First-principles data

Formula  Space group  Case  Theory  Remark  Defect formation energy [eV]
fluorite-type strontium dichloride  -  neutral H_i, 24-atom cell, Sr-rich  PBE+D3(BJ)  doubtful: it includes the strain energy of another functional's geometry  2.15
cubic boron monoarsenide  -  neutral Li_i, 54-atom cell, B-rich  PBE+D3  doubtful: it includes the strain energy of another functional's geometry  1.36
InGa4AlN6  P3m1  neutral N vacancy (site 5 of 6), 36-atom cell, from the pure elements  SevenNet-l3i5 (machine-learned potential)  -  5.57
TiZrHf2Si8  Pm  neutral Zr_Hf (site 2 of 2), 24-atom cell, from the pure elements  LDA  -  -0.23
ScGe2SbTe5  P3m1  neutral Ge vacancy (site 2 of 2), 36-atom cell, from the pure elements  MACE-MPA-0 (machine-learned potential)  doubtful: it includes the strain energy of another functional's geometry  -0.25
ZrTi2N3  P-3m1  neutral Ti-on-Zr antisite, 24-atom cell, from the pure elements  PBE  -  -0.01
W2SSe3  P3m1  neutral V_W (next to 3 S and 3 Se), 24-atom cell, from the pure elements  MACE-MPA-0+D3(BJ) (machine-learned potential)  -  3.60
pyrite-type copper disulphide  -  neutral V_Cu, 24-atom cell, S-rich  PBE  -  0.60